First-principles data

[r2SCAN, against HSE06's band edges] Ta2Ba2O7 (#63), Ba-site K: defect's donor level, below the conduction-band bottom = 3.27 eV, defect's acceptor level, above the valence-band top = 1.13 eV, defect's deepest level, from the nearer band edge = 1.13 eV
[r2SCAN+rVV10] GaAsO4 (gallium arsenate) (#20): formation energy = -1.67 eV/atom; vs expt.: GaAsO4 (P3121): formation enthalpy -240.6 kcal/mol (298 K)
[r2SCAN] RuAgTe4 (#10): formation energy = -0.12 eV/atom
[r2SCAN] MnB (manganese monoboride) (#63), (010) surface (remark: on (010), O next to Mn, H to B and Mn): barrier to splitting gaseous H2O in r2SCAN = 0.41 eV, barrier to splitting adsorbed H2O in r2SCAN = 0.84 eV, transition-state energy for splitting H2O in r2SCAN = 0.413 eV
[r2SCAN, against HSE06's band edges] Zn3MgS4 (#215), S-site Ge: defect's donor level, below the conduction-band bottom = 2.33 eV, defect's acceptor level, above the valence-band top = 2.07 eV, defect's deepest level, from the nearer band edge = 1.50 eV
[HSE06] NaNdTiO4 (P4/nmm): density = 5.16 g/cm³, energy above competing phases = 13 meV/atom
[r2SCAN] Mn2Fe3Al4 (P1): density = 5.40 g/cm³, energy above competing phases = 43 meV/atom, cohesive energy = 4.10 eV/atom, states at Fermi level = 0.57 per eV per atom
[G0W0 with the Bethe-Salpeter equation (from r2SCAN)] Mo2YCsO8 (#13): calculated optical gap by G0W0 and the Bethe-Salpeter equation = 4.36 eV, energy of the lowest direct exciton by G0W0 and the Bethe-Salpeter equation = 4.38 eV, calculated binding energy of the exciton that the optical gap counts = 1.55 eV
[the study of doping limits (r2SCAN, against HSE06's band edges)] Be4CdTe5 (#82): p-type doping limit above the valence-band top = -0.67 eV, n-type doping limit below the conduction-band bottom = 0.93 eV, lower doping limit = -0.67 eV
[PBEsol] Co2CuSnGe (Pmma): bulk modulus = 165 GPa
[PBEsol] Mo2N (dimolybdenum nitride) (#141): shear modulus = 114 GPa, Young's modulus = 306 GPa; vs expt.: Mo2N (fcc, Fm-3m): Young's modulus 401 GPa (film, nanoindentation)
[r2SCAN] monoclinic barium magnesium disilicate: shear modulus = 37 GPa, Young's modulus = 96 GPa